Task: estimate the PBEsol+D3(BJ) result for α-Sn (space group Fd-3m).
Answer: average DOS within approximately ±0.2 eV of the Fermi level 0.051 states/eV per atom